tetragonal Cu3In4Sn (space group P4mm, #99); DFT (PBEsol) (remark: doubtful); density of states within about 0.2 eV of the Fermi level 0.358 states/eV per atom
Ti3B2O (space group C2/m); DFT (PBEsol); elastic Debye temperature 747.7 K
monoclinic CoSe8Zr4 (space group C2/m, #12); HSE06 hybrid DFT; density of states within about 0.4 eV of the Fermi level 0.264 states/eV per atom; spin polarisation near the Fermi level -0.50 %; largest spin moment on one atom 2.043 μB
TlHBr2 (space group I4/mcm); r2SCAN meta-GGA; elastic constant C33 17.69 GPa; elastic constant C44 6.15 GPa; Poisson's ratio (Hill average) 0.322; longitudinal speed of sound in a polycrystal 2.212 km/s; transverse speed of sound in a polycrystal 1.132 km/s; elastic Debye temperature 124.3 K
cubic HfSe2 (hafnium(IV) selenide) (space group Pa-3, #205); rev-vdW-DF2; formation energy -1.05 eV per atom
trigonal AlSe2 (space group P-3m1, #164); r2SCAN+D3(BJ); volume 20.6 Å³ per atom
triclinic GeLi2Te3 (space group P1, #1); WC (remark: doubtful: it includes the strain energy of another functional's geometry); energy relative to the Imm2 order -23.51 meV/atom
trigonal F6NiScTl (space group P312, #149); DFT (PBEsol); bulk modulus 39 GPa
monoclinic AsLa3OS2 (space group C2/m, #12); DFT (PBEsol) (remark: doubtful: the gap is so narrow that the bands may be inverted); hole mass (harmonic mean over directions) 1.249 m_e
tetragonal IrNi2PtW2 (space group P4mm, #99); HSE06 hybrid DFT; formation energy 0.06 eV per atom
orthorhombic BiCu3 (space group Pmmn, #59); r2SCAN meta-GGA; volume 16.1 Å³ per atom
Co2NiIr2Al5 (space group P1), P1 order; SOGGA11 (remark: doubtful: it includes the strain energy of another functional's geometry); energy relative to the Cm order 2.614 meV/atom